Crystal & Symmetry & System & Theory & DOS within ~0.2 eV of E_F [states/eV per atom] \\
\hline
tetragonal TiIrCoAl & P4mm & (110) slab, 4.3 Å film & PBEsol & 0.748 \\
CoTi2S4 & C2/m & (001) surface, 15.3 Å film & HISS & 0.254 \\